Calculated properties

a-Ga-Zn-O (cation ratio Ga:Zn = 5:1), O atom (neighbours Ga at 1.82 Å (which has 4 O), Ga at 1.88 Å (4 O), Zn at 1.99 Å (4 O)), pristine, quenched model 3, 1 eV broadening, energies calibrated against the measured ZnO peak
functional: LAK with a full core hole on r2SCAN geometries
remark: such values missed their lab check; a learned potential made the glass
E_onset (O K-edge, σ = 0.25 Mb): 532.71 eV
absorption-weighted mean photon energy ⟨E⟩ at the O K edge from 528 to 548 eV: 538.66 eV
O K-edge XAS peak position (1st of 4 peaks): 534.3 eV
hν at the 2nd of 4 O K-edge absorption maxima: 537.1 eV
position of the 3rd of 4 oxygen K-edge X-ray absorption peaks: 543.6 eV
O K-edge NEXAFS peak position (4th of 4): 546.2 eV

the reaction CH3CH2OH* → CH3CHOH* + H* on Ir(111) precovered with 2.9 CH2CHCH2 per nm², 1.03 nm² cell
functional: harmonic transition-state theory on rev-vdW-DF2
remark: this method missed its lab check on clean surfaces' barriers
log10(kf/s⁻¹) at 200 °C: 4.4
log10(kf/s⁻¹) at 300 °C: 5.7
log10(kf/s⁻¹) at 400 °C: 6.6
log10 of the reverse rate coefficient in s⁻¹ per surface site at 300 °C, for unit coverages of the reacting species: 4.6

adsorbate-free rutile SnO2(110), etch step *SnCl2 + HCl(g) → *SnCl2-Cl + H (on 1 O) (HCl splitting its H-Cl bond; once the site has reacted with 2 HCl), supercell cross-section 1.29 nm²
functional: r2SCAN+rVV10
remark: not checked against measurements; sensitive to the slab's thickness
energy of adsorption before reaction (negative = favourable): -0.33 eV

an extra Ag atom in silicon-rich hydrogenated amorphous silicon nitride (SiN:H) with 13% H, Fermi level at mid-gap
functional: PBEsol on r2SCAN geometries
remark: not checked against measurements; the glass is a bond-switching model; no lower charge was tried
lowest-energy charge state: -1 e

CH3CCHC(CH2)O adsorbed on Al/Cu-terminated η2-CuAl(001) (axes b < c < a)
functional: rev-vdW-DF2
remark: this method missed its lab check
formation energy taking CH4(g), H2O(g) and H2(g) as reference states: 3.87 eV

beta-silicon nitride, Se atom occupying a N lattice site (Se_N), charge +2, spin 1/2, on the N site with 3 Si at a mean 1.73 Å, about C3h symmetry, nucleus: N with 3 Si at 1.73 Å, 5.76 Å from the atom with the most spin, mean of 2 alike
functional: hybrid DFT (HSE06)
isotropic ¹⁴N hfcc: 0.73 MHz
axial part b of the ¹⁴N hyperfine interaction (A∥ = a_iso + 2b): 0.72 MHz
¹⁴N NQCC: -2.10 MHz
nuclear quadrupole coupling asymmetry η: 0.00
spin-up minus spin-down electron count in the atom's Voronoi cell: 0.012 electrons
atomic p spin population ρp (PAW sphere): 0.009 electrons

Ge(110), with one H on each top Ge atom, etch step (*Ge)(*GeH)2GeI + I(g) → (*GeH)2GeI2 + *Ge• (I• breaking the Ge-Ge back bond), 1.36 nm² cell
functional: rev-vdW-DF2//r2SCAN+rVV10
remark: not checked against measurements; without the halogen atom's spin-orbit coupling
adsorption energy of the reactant in the initial state, negative when bound: -0.66 eV
ΔE_rxn (separated reactants → product): -0.72 eV

bixbyite indium oxide, H-Zn pair (H_i–Zn_In), In sublattice position coordinated by 6 O atoms, mean separation 2.19 Å, total spin magnetization 1 μB (charge state +1), 0 μB (charge state 0), metastable state of the 0 defect
functional: DD-r2SCAN
remark: the carrier changes its orbital on the way; such barriers missed their lab check, and real ones can be far lower
classical barrier to electron trapping by the defect in charge state +1, from configuration-coordinate curves: 0.29 eV
non-radiative electron-capture barrier by Marcus theory, starting from charge state +1: 0.44 eV

reaction of ScBr3 with PH3 to form Sc(PH2)Br2 and HBr in the gas phase
functional: r2SCAN-D4//ωB97X-D3(BJ)
remark: the same calculation in ωB97M-V missed its lab check on transition metals' reaction enthalpies
enthalpy of reaction at 298 K: 156.9 kJ mol⁻¹

Sc-substituted R3m InGaZnO4 (Zn-site fraction 6.25%, dopant density 7.7×10²⁰ cm⁻³), Ga/Zn layer-ordered crystal, periodic neutral dopants, pristine r2SCAN cell, no SOC
functional: TASK on r2SCAN geometries
remark: not checked against measurements
mean E − E_VBM of the Sc d level in the CB: 5.82 eV
lower edge of the Sc d level in the conduction band relative to the VBM: 5.80 eV
upper limit of the conduction-band Sc d level above the valence band maximum (VBM): 5.88 eV
Sc d-level filling in the conduction band: 0.0 %
Sc weight (Sc d level in CB): 75 %

gas-phase dissociation CoCp(CO)(OH2)⁻ (in loosely held pieces) → Co(CO)(OH2)⁻ + Cp
functional: ωB97M-V//ωB97X-D3(BJ)
remark: not checked against measurements; spin-contaminated; a ground state's spin is unsure
E_diss at 0 K: 3.81 eV

Si(100)-(2×1):H (one H per dimer atom), reaction Si-H* + GaEt3 → Si-Et* + GaHEt2 (ligand's swap with surface hydrogen), slab area 1.18 nm² per cell
functional: r2SCAN+rVV10
final length of the Si-C bond formed in the reaction: 1.90 Å

carbon on the oxygen site with added hydrogen near the interface of a-SiO2 on a-InGaZnO4, distance from interface 1 into the amorphous InGaZnO4: 4.0 Å
functional: hybrid DFT (HSE06)
remark: one site in one model; includes a wider rearrangement of the stack; an unsure charge correction; its depth differs with its charge; not checked against measurements
energy required to remove the H atom to a free neutral atom at fixed defect charge +4: 0.53 eV

amorphous multicomponent oxide with In, Ga and Zn cations in a mole ratio of 3:2:1, O atom (bonded to 1 In and 2 Ga; to 2 In and 2 Ga without the defect; 2.35 Å from the defect) at an O vacancy (charge +2; the missing O was bonded to 1 In, 1 Ga and 1 Zn; nearest metals Ga at 2.1 Å, Zn at 2.1 Å, In at 2.2 Å, Ga at 3.1 Å and Ga at 3.3 Å)
functional: HSE06 on r2SCAN geometries
remark: such values missed their lab check; a learned potential made the glass
C_Q (e²qQ/h) of ¹⁷O: 4.06 MHz

ZnInGaO4 (indium gallium zinc oxide) in #160, Pt atom occupying a Ga lattice site (Pt_Ga), chemically ordered cell, 1E20 defects/cc, each of charge -1, Pt relaxes away from the substitutional site, carrier scattering of phonons omitted
functional: PBEsol (partly with r2SCAN force constants) + T-matrix and Boltzmann transport
remark: the same calculation in r2SCAN missed its lab check on dopants that give free carriers; the defect's scattering is probably a little low; the real, disordered material conducts heat much less well
lattice thermal conductivity perpendicular to the c axis at 300 K: 17.4 W/(m·K)
c-axis lattice thermal conductivity κL at 300 K: 13.2 W/(m·K)

free pair of neutral osmium and mercury atoms, different orbitals for different spins, lowest state found
functional: scalar-relativistic LDA
remark: unlike r2SCAN's
twice the total spin projection (2S_z) at 0.8 Å: 0.00
twice the total spin projection (2S_z) at 2 Å: 2
twice the total spin projection (2S_z) at 2.2 Å: 2

amorphous In-Ga-Zn oxide (In:Ga:Zn = 1:3:6), O atom (bonded to 1 In and 2 Ga; 3.62 Å from the defect) at an O vacancy (charge +2; the missing O was bonded to 1 Ga and 3 Zn; nearest metals Zn at 2.0 Å, Zn at 2.5 Å, Zn at 2.8 Å, Zn at 2.8 Å and Ga at 3.0 Å)
functional: HSE06 on r2SCAN geometries
remark: such values missed their lab check; a learned potential made the glass; includes a lasting rearrangement of the glass
C_Q (e²qQ/h) of ¹⁷O: 5.36 MHz

GaAs (F-43m) with Sc on 6.25% of the Ga sites (1.4×10²¹ cm⁻³), periodic array of neutral dopants, at the undoped r2SCAN lattice, no spin-orbit coupling
functional: HSE06 on r2SCAN geometries
remark: not checked against measurements
average energy of the next-to-lowest Sc d-derived level within the conduction band, referenced to the valence-band maximum: 4.18 eV
lower edge of the second-lowest Sc d resonance in the conduction band relative to the valence band maximum: 4.17 eV
highest energy of the second Sc d-like level from the bottom in the conduction band above the top of the valence band: 4.19 eV
occupation of the second-lowest Sc d level in the conduction band: 0.0 %
Sc projection of the second-lowest Sc d-like band in the CB: 52 %

amorphous In-Ga-Zn oxide (In:Ga:Zn = 1:1:2), O atom (bonded to 2 In and 2 Zn; 3.15 Å from the defect) at an O vacancy holding one H (charge -1; as H on metal; the missing O was bonded to 1 In, 1 Ga and 1 Zn; nearest metals Ga at 1.7 Å, In at 2.2 Å, Zn at 2.4 Å, Zn at 3.1 Å and Zn at 3.2 Å)
functional: LAK on r2SCAN geometries
remark: such values missed their lab check; a learned potential made the glass; it may ionize in a larger cell; metals trap two of the electrons, and in HSE06 such forms are almost never as stable as charge +1
C_Q (e²qQ/h) of ¹⁷O: 2.26 MHz

an extra Ti atom in amorphous SiOₓ with x = 1.5, charge +3, mean over cells' lowest sites
functional: DFT (r2SCAN)
remark: this method missed its lab check; the glass is a bond-switching model
nearest-neighbour distance from Ti: 2.02 Å

C (carbon) in #227, substitutional Ti atom (Ti_C), net magnetization 1 μB (q = +1), 0 μB (q = 0)
functional: DD-r2SCAN
remark: such values missed their lab check
vertical PL energy, conduction band electron captured by the defect at q = +1: 5.12 eV
vertical valence-band-to-defect transition energy, initial charge +1: 0.47 eV

a single Al adatom at a B step (with a triangular microfacet) of Pd(111)
functional: transition-state theory on PBEsol
remark: the same calculation in r2SCAN+rVV10 missed its lab check on barriers; the adatom is metastable, as it's lower once it enters or rearranges the surface; the program warned about an electronic state
jump rate per path over the step edge to the lower terrace at 25 °C: 73 s⁻¹
jump rate per path over the step edge to the lower terrace at 100 °C: 11000 s⁻¹
jump rate per path over the step edge to the lower terrace at 250 °C: 3.3e+06 s⁻¹
jump rate per path over the step edge to the lower terrace at 400 °C: 7.7e+07 s⁻¹

clean (110)-oriented GaAs surface, O atom (bonded to Ru) of intact adsorbed RuO4, adsorption density 0.74 nm⁻²
functional: r2SCAN ΔSCF on r2SCAN+rVV10 geometries
remark: its lab check passed, but had no case like this; partly dissociated, with a bond stretched by over 18%; a bond of the surface opens; less sure, as electrons probably drifted into a level that the hole pulls down
O 1s binding energy (referenced to the vacuum level of the adsorbate-free surface, calibrated to one measured line): 535.49 eV

reconstructed amorphous HfO2 with F, recoil ejection of O from the surface, outward normal impulse on the oxygen atom, bound to the surface via 2 hafnium neighbors and recessed 2.49 Å from the highest atom, 1.19 nm² simulation cell at 0 K
functional: r2SCAN molecular dynamics
remark: not checked against measurements; a learned potential made the glass
critical recoil energy: 12.6 eV
ratio of threshold recoil energy to frozen-atom removal energy: 1.25

CHCHCH adsorbed on the Al-terminated NiAl(100) surface
functional: rev-vdW-DF2
nearest-neighbour C_ads–Al_surf distance: 2.06 Å
C–H bond distance in the adsorbate: 1.10 Å
C-C bond length of the adsorbed species: 1.42 Å

α-cristobalite SiO2(101) with 4.9 single silanols per nm², O atom (in C4H10O2Sb; bonded to C and Sb; accepting an H bond from O) of the adsorbed product of the step O-H* + Sb(OEt)3 → O-Sb(OEt)2* + EtOH, coverage 0.61 per nm²
functional: HSE06 ΔSCF on r2SCAN+rVV10 geometries
remark: its lab check passed, but had no case like this; the product may have lower forms; less sure, as electrons probably drifted into a level that the hole pulls down
O 1s binding energy (referenced to the vacuum level of the adsorbate-free surface, calibrated to one measured line): 537.16 eV
ΔBE(O 1s) vs. the substrate peak: -0.79 eV

InAlP2, P-4m2 phase, with 6.25% of P replaced by Si (1.4 × 10^21 cm^-3), long-range-ordered alloy, regularly spaced neutral dopants, constrained to the pristine r2SCAN cell, no SO coupling
functional: DFT (r2SCAN)
remark: the same calculation in HSE06 missed its lab check
calculated bandgap shift of the undoped host with the same number of holes and a uniform compensating background: 0.054 eV
conductivity effective mass of the undoped host with an equal hole concentration in jellium: 0.702 mₑ
bare plasma energy of the undoped host with the same number of holes in jellium: 1.63 eV

ordered Hf0.5Zr0.5O2 in #7, N-La pair (N_O–La_Zr), polar orthorhombic phase, Hf and Zr in alternate (001) planes, charge +1, spin 1/2, on the O site with 2 Hf and 2 Zr at a mean 2.19 Å, about C1 symmetry, nucleus: La with 7 O at 2.26 to 2.73 Å and 1 N at 2.67 Å, part of the defect, 2.67 Å from the atom with the most spin
functional: PBEsol on HSE06 geometries
spin-up minus spin-down electron count in the atom's Voronoi cell: 0.005 electrons

post-reactive complex in the gas-phase reaction of TiHCl3 with H2 to give TiH2Cl2 and HCl, spin-zero state
functional: ωB97X-D3(BJ)
r(Ti–Cl) of the scissile bond: 2.53 Å
Mayer bond order of the reaction's scissile Ti–Cl bond: 0.41
length of the H-H bond cleaved in the reaction: 3.69 Å
Mayer bond index of the scissile H–H bond: 0.00
separation of the titanium and hydrogen atoms between which the reaction forms a bond: 1.66 Å
Mayer bond order of the new Ti–H bond made by the reaction: 0.85

interstitial O near the interface of amorphous HfO2 on monolayer WS2, 0.1 Å into the monolayer WS2 from interface 1, bonded to 1 S at charge 0, bonded to 1 H + 1 Hf at charge -2
functional: HSE06+D3(BJ)
remark: one site in one model; a metastable level; this method missed its lab check; includes rebonding
vertical trap level above EV of monolayer WS2 for charge -1 to 0: 1.50 eV
Franck-Condon shift in the final state of the -1 → 0 charge transition: 0.46 eV
configuration-coordinate difference ΔQ between the 0 and -1 charge states: 3.6 amu^½ Å

ZnO (zinc oxide), Pd atom occupying a Zn lattice site (Pd_Zn), charge state +1, 3 unpaired electrons, free-carrier scattering neglected, defect concentration 1 × 10²⁰ cm⁻³, directionally averaged
functional: PBEsol (partly with r2SCAN force constants) + T-matrix and Boltzmann transport
remark: the same calculation in r2SCAN missed its lab check on dopants that give free carriers; leaves out scattering by the defect's spin or reorientation
κ_lat at 300 K with the defects modeled as pure mass disorder: 41.4 W/(m·K)

the reaction Ru(CH3)Cp(CO)2* → Ru(CH3)(CO)2* + (Cp)* on Ru(0001) precovered with 7.5 NH per nm², 1.59 nm² cell
functional: RPBE//rev-vdW-DF2
remark: the layer has a lower arrangement that the search missed; DFT didn't follow the whole path; an earlier saddle may be higher; the clean surface's value is doubtful; it binds differently on the clean surface
coverage-induced shift of the transition-state energy from its clean-surface value, both relative to the gas phase: 2.34 eV